Calculated properties

crystal & symmetry & method & remark & result \\
\hline
Y$_6$Rh$_2$Ag & Immm & r2SCAN meta-GGA & - & Bader volume averaged over Y sites 21.5 Å³; Bader volume averaged over Rh sites 31.6 Å³; Bader volume averaged over Ag sites 39.5 Å³ \\
CaCrAs$_2$O$_7$ & P2$_1$/c & r²SCAN+U & - & heat of formation -2.01 eV atom⁻¹ \\
K$_4$GeO$_4$ (potassium orthogermanate) & P$\bar{1}$ & r2SCAN meta-GGA & - & heat of formation -1.82 eV atom⁻¹ \\
Tb$_2$Au$_2$Sn & P4/mbm & r2SCAN meta-GGA & - & interband contribution to ε$_2$ at 0.5 eV 41; interband contribution to ε$_2$ at 0.75 eV 50; interband contribution to ε$_2$ at 1 eV 36; interband contribution to ε$_2$ at 1.25 eV 29; interband contribution to ε$_2$ at 1.5 eV 26; interband contribution to ε$_2$ at 2 eV 24 \\
Sc$_3$Ru$_4$Sn & R$\bar{3}$m & r2SCAN meta-GGA & - & modulus of elasticity in shear 72.8 GPa; elastic modulus (E) 190 GPa; Poisson coefficient 0.31; theoretical density 8.39 g/cm^3; bulk modulus −V(∂P/∂V) 166 GPa; universal elastic anisotropy index 0.07 \\
triclinic GaLaBa$_{2}$S$_{5}$ & #2 & r²SCAN+rVV10 & - & Bader volume averaged over Ba sites 26.7 Å³; Bader volume averaged over La sites 21.2 Å³; Bader volume averaged over Ga sites 12.0 Å³; Bader volume averaged over S sites 32.0 Å³ \\
CaMgAg4Ga2 & R-3m & r2SCAN meta-GGA & - & Bader volume averaged over Ca sites 13.6 Å³; Bader volume averaged over Mg sites 5.9 Å³; Bader volume averaged over Ag sites 23.2 Å³; Bader volume averaged over Ga sites 19.4 Å³ \\
Ba$_2$(BO$_3$)Br & P$\bar{3}$m1 & r²SCAN shifted to the HSE06 gap & - & photon energy hν at the 1 per micron onset of direct absorption 5.83 eV; calculated absorption threshold measured from the band-gap energy 0.94 eV; photon energy hν at the 10 per micron onset of direct absorption 6.81 eV; α at 589 nm (direct transitions only) 0.00 per μm; maximum theoretical PV efficiency for a 0.5-micrometer-thick absorber (direct absorption only) 0.0 % \\
Ge2IBr3 & C2/m & r²SCAN+rVV10 & - & m$_{dh}$* 3.3 m0; N$_V$ (300 K) 1.5e+20 cm⁻³; splitting of the top two valence bands 0.08 eV \\
Li$_2$MnSiO$_4$ (dilithium manganese silicate) & Pc & r²SCAN+U & - & second-order elastic constant C$_{44}$ 38.2 GPa; second-order elastic constant C$_{55}$ 46.2 GPa; second-order elastic constant C$_{66}$ 40.9 GPa; second-order elastic constant C$_{15}$ -0.3 GPa; second-order elastic constant C$_{25}$ -0.8 GPa; second-order elastic constant C$_{35}$ -1.8 GPa \\
Ag$_3$TeSe$_3$Br & R3m & r²SCAN+rVV10 & - & NN Te–Se separation 2.54 Å; NN Ag–Se separation 2.60 Å; NN Ag–Br separation 2.81 Å \\
RbRa$_2$IO$_6$ & R$\bar{3}$ & r2SCAN meta-GGA & - & electron effective mass m* 0.47 m0 \\
ordered W$_{0.5}$Mo$_{0.5}$O$_3$ & R3m & GW (G₀W₀@r²SCAN) & - & calculated min. direct gap 3.60 eV; Z$_{VBM}$ 0.72; quasiparticle weight at the conduction band minimum 0.77; calculated electronic band gap E$_g$ with SOC included 3.47 eV; calculated spin-orbit-corrected direct band-gap energy 3.52 eV \\
SrCo4Si6 & I-42m & r2SCAN meta-GGA & - & electron occupation of the 3d subshell per cobalt atom 8.1; occupied Co 3d band center relative to the Fermi level -2.39 eV; electron occupation of the 3p subshell per silicon atom 2.8; occupied Si 3p band center relative to the Fermi level -4.01 eV \\
Dy$_2$S$_2$ICl & Pmm2 & r²SCAN+rVV10 & 4f levels left out & energy above the ground-state hull 16 meV atom⁻¹; theoretical density 5.12 g/cm^3; ΔE$_f$ with SOC -2.296 eV atom⁻¹ \\
SrZn & P6$_3$/mmc & r²SCAN+rVV10 & - & interband contribution to ε$_2$ at 0.5 eV 45; interband contribution to ε$_2$ at 0.75 eV 45; interband contribution to ε$_2$ at 1 eV 37; interband contribution to ε$_2$ at 1.25 eV 22; interband contribution to ε$_2$ at 1.5 eV 17; interband contribution to ε$_2$ at 2 eV 7.3 \\
SrAg$_2$In$_2$ & I4/mmm & r2SCAN meta-GGA & - & average Bader charge of Sr 1.43 e; average Bader charge of Ag -0.73 e; average Bader charge of In 0.01 e \\
In$_2$GaSn$_2$ & C2/m & r2SCAN meta-GGA & - & electron occupation of the 5s subshell per indium atom 1.4; occupied In 5s band center relative to the Fermi level -4.42 eV; electron occupation of the 5p subshell per indium atom 1.6; occupied In 5p band center relative to the Fermi level -3.91 eV; electron occupation of the 4s subshell per gallium atom 1.3; occupied Ga 4s band center relative to the Fermi level -5.38 eV \\
KPb$_2$NpO$_6$ & C2/m & r2SCAN meta-GGA & - & energy above the ground-state hull 82 meV atom⁻¹; E$_{coh}$ 4.83 eV atom⁻¹; theoretical density 7.20 g/cm^3; ΔE$_f$ with SOC -2.021 eV atom⁻¹ \\
ScTa$_4$Fe$_5$ & P4/mmm & r2SCAN meta-GGA & - & logarithmic volume derivative of the magnetic moment 2.26; bulk modulus −V(∂P/∂V) 173 GPa \\
Tl$_4$MgBr$_6$ & P4/mnc & r²SCAN+rVV10 & - & zz component of the Tl electric-field-gradient tensor in its principal axis system -4.82 ×10²¹ V/m²; asymmetry parameter of the electric field gradient at Tl 0.94; zz component of the Mg electric-field-gradient tensor in its principal axis system -1.04 ×10²¹ V/m²; asymmetry parameter of the electric field gradient at Mg 0.00; unsigned quadrupole coupling constant (QCC) of Mg 4.99 MHz; max. NQR freq. (Mg) 1.50 MHz \\
La2Y & P-3m1 & r2SCAN meta-GGA & - & NN La–Y separation 3.71 Å \\
Mg$_4$Ag$_3$In & P4/mmm & r2SCAN meta-GGA & - & real part of the relative permittivity at 633 nm -29; imaginary relative permittivity (2nk) at 633 nm 20 \\
Zr$_6$PdAl$_2$ & P$\bar{6}$2m & r2SCAN meta-GGA & - & Bader volume averaged over Zr sites 18.9 Å³; Bader volume averaged over Pd sites 25.4 Å³; Bader volume averaged over Al sites 24.6 Å³ \\